Formula  Space group  Case  Theory  Result
C12H12Cl4N2O4  C2/c, no. 15  -  r2SCAN+rVV10  electron occupation of the 2p subshell per nitrogen atom 3.4; centre of gravity of the occupied N 2p states with respect to the top of the valence band -4.63 eV; electron occupation of the 3p subshell per chlorine atom 5.0; centre of gravity of the occupied Cl 3p states with respect to the top of the valence band -3.03 eV
AgAl2BaSn  I4mm, no. 107  -  r2SCAN  unscreened free-electron (Drude) plasma energy 3.96 eV; smallest eigenvalue of the unscreened plasma frequency tensor 1.67 eV; lowest-energy plasmon 11.83 eV; fraction of incident sunlight absorbed by an opaque specimen 44 %; visible light transmission (VLT) through a 10 nm film 18 %; hyperbolic bandwidth 0.03 eV
IrSn2Zr6  P-62m, no. 189  -  r2SCAN  plasma frequency ω_p 3.69 eV; rms band velocity at the Fermi level 3.52 ×10⁵ m/s; ρλ 13.3 ×10⁻¹⁶ Ω m²; minimum plasma frequency 2.33 eV; maximum plasma energy ħω_p 5.48 eV; figure of merit ρλ along the optimal transport axis 6.35 ×10⁻¹⁶ Ω m²
Cr2S2Se2Zn  F-43m, no. 216  -  r2SCAN  electron DOS effective mass 1.5 m_0; conduction band effective density of states N_c at 300 K 4.7e+19 cm⁻³; separation between the lowest conduction band and the next one of the same spin 0.00 eV; m_h* 1.7 m_0; hole DOS effective mass 3.5 m_0; effective DOS N_v (T = 300 K) 1.6e+20 cm⁻³
BiInMoO6  P-31c, no. 163  -  r2SCAN  modulus of rigidity (G) 56.2 GPa; Young's modulus 148 GPa; Poisson coefficient 0.32; D_calc 7.02 g/cm3; bulk modulus 124 GPa; elastic anisotropy index Aᵁ 0.71
Cl6Li2MnSn  R3, no. 146  -  r2SCAN with spin–orbit coupling  MAE density 0.0036 MJ/m³; MAE 0.0051 meV per magnetic atom
Li3SbSe4  I-42m, no. 121  -  r2SCAN+rVV10  average net Bader charge per Li atom 0.88 e; average net Bader charge per Sb atom 1.26 e; average net Bader charge per Se atom -0.97 e
C2In2TaTi3  P3m1, no. 156  -  r2SCAN  atomic volume 15.1 A^3/atom
AlAsHNa  P6_3mc, no. 186  -  r2SCAN  calculated energy band gap 2.49 eV
Ga2Se4Yb  Cccm, no. 66  -  r2SCAN+rVV10  B/G 1.72; longitudinal sound velocity v_L 3.52 km/s; sound velocity v_T (shear mode) 2.01 km/s; average sound velocity 2.24 km/s; Debye characteristic temperature 230 K; κ_L,min 0.50 W/mK
Mn2Na3Se6Ti  C2/m, no. 12  -  r2SCAN  plasma frequency ω_p 1.33 eV; rms band velocity at the Fermi level 2.21 ×10⁵ m/s; ρλ 65.5 ×10⁻¹⁶ Ω m²; minimum plasma frequency 0.65 eV; maximum plasma energy ħω_p 1.58 eV; figure of merit ρλ along the optimal transport axis 48.1 ×10⁻¹⁶ Ω m²
Cl4CsMnTl  P2_1/m, no. 11  -  r2SCAN+U+rVV10  energy above the convex hull 54 meV atom⁻¹; D_calc 4.14 g/cm3; DFT+SOC formation energy -1.666 eV per atom
Al2Au4CuLa  R-3m, no. 166  -  r2SCAN  average net Bader charge per La atom 1.70 e; average net Bader charge per Cu atom 0.31 e; average net Bader charge per Au atom -1.36 e; average net Bader charge per Al atom 1.72 e
Sr2Au4Sn3Ge  P-4m2  -  r2SCAN  wavelength of the dip in reflectivity 440 nm; reflectance at the dip 45 %
CoRuGa2  P4/mmm  -  r2SCAN  electron occupation of the 3d subshell per cobalt atom 8.0; centre of gravity of the occupied Co 3d states with respect to the Fermi energy -1.72 eV; electron occupation of the 4d subshell per ruthenium atom 7.5; centre of gravity of the occupied Ru 4d states with respect to the Fermi energy -2.19 eV; electron occupation of the 4s subshell per gallium atom 1.0; centre of gravity of the occupied Ga 4s states with respect to the Fermi energy -7.62 eV
F5TeTl  Pnma, no. 62  -  r2SCAN with spin–orbit coupling  r²SCAN bandgap including SOC 4.83 eV
Ba3In2O4S2  I4/mmm, no. 139  -  r2SCAN  electron occupation of the 5p subshell per barium atom 5.9; centre of gravity of the occupied Ba 5p states with respect to the top of the valence band -11.07 eV; electron occupation of the 5s subshell per indium atom 0.7; centre of gravity of the occupied In 5s states with respect to the top of the valence band -5.19 eV; electron occupation of the 5p subshell per indium atom 0.9; centre of gravity of the occupied In 5p states with respect to the top of the valence band -3.11 eV
COZr4  Pnc2, no. 30  -  r2SCAN  real permittivity ε′ at 633 nm 2.5; ε″(633 nm) 16
Dy2Hf2Mo7O28  C2/c, no. 15  -  r2SCAN  electron mass 10° off the c-axis 2.6 m_0; m_n* at 10° to the bc-plane normal 4.8 m_0; electron effective mass along b 8.5 m_0
strontium sulfoapatite (O24P6SSr10)  -  -  r2SCAN  in-plane (ab) electron effective mass 1.3 m_0; electron m* (∥ c) 0.58 m_0
B2LaNi5  Immm, no. 71  -  r2SCAN  plasma frequency ω_p 3.94 eV; rms band velocity at the Fermi level 4.08 ×10⁵ m/s; ρλ 13.5 ×10⁻¹⁶ Ω m²; minimum plasma frequency 3.25 eV; maximum plasma energy ħω_p 4.38 eV; figure of merit ρλ along the optimal transport axis 11.7 ×10⁻¹⁶ Ω m²
Au6MgZn5  Immm, no. 71  -  r2SCAN  CIELAB lightness L* 87; CIE a* 2; b* -5; chroma (C*_ab) 5
CsZnF3 (cesium zinc trifluoride)  P6_3/mmc, no. 194  -  r2SCAN shifted to the HSE06 gap  index of refraction at 589 nm for light polarized perpendicular to the c-axis 1.50; refractive index n in the crystallographic c direction at λ = 589 nm 1.51
Al5GaZn6  Cmmm, no. 65  -  r2SCAN  unscreened free-electron (Drude) plasma energy 10.96 eV; smallest eigenvalue of the unscreened plasma frequency tensor 10.50 eV; lowest-energy plasmon 14.28 eV; plasmonic FOM (−Re ε/Im ε) at 633 nm 0.61; fraction of incident sunlight absorbed by an opaque specimen 12 %; visible light transmission (VLT) through a 10 nm film 8 %
RbK3Mo2O8  P-3m1  -  r2SCAN  shortest Mo–O bond length 1.76 Å; shortest K–O bond length 2.48 Å; shortest Rb–O bond length 2.73 Å
MgNiAl  Pnma  -  r2SCAN  hyperbolic bandwidth 0.00 eV; mean imaginary dielectric constant ε₂ due to interband transitions at wavelengths of 800 to 2500 nm 41
Ti4SnGeN2  P-6m2  -  r2SCAN  modulus of rigidity (G) 81.5 GPa; Young's modulus 210 GPa; Poisson coefficient 0.29; D_calc 6.30 g/cm3; bulk modulus 163 GPa; elastic anisotropy index Aᵁ 0.37
Ti3TaTe8  R-3m  -  r2SCAN+rVV10  density of states at the Fermi level 0.42 per eV per atom
Ba2NpCmO6  C2/m, no. 12  237Np Mössbauer spectrum  r2SCAN  Np isomer shift relative to NpAl2 -37 mm/s
Ba3Hf2O9Ti  P-3m1, no. 164  -  r2SCAN  formation energy -3.57 eV per atom
Rh2FeAl  P4/mmm  -  r2SCAN  plasma frequency ω_p 4.67 eV; rms band velocity at the Fermi level 5.52 ×10⁵ m/s; ρλ 15.0 ×10⁻¹⁶ Ω m²; minimum plasma frequency 3.86 eV; maximum plasma energy ħω_p 5.03 eV; figure of merit ρλ along the optimal transport axis 12.0 ×10⁻¹⁶ Ω m²
Ga3IrTi2  P6_3/mmc, no. 194  -  r2SCAN  bandgap calculated with spin–orbit coupling (SOC) 0.00 eV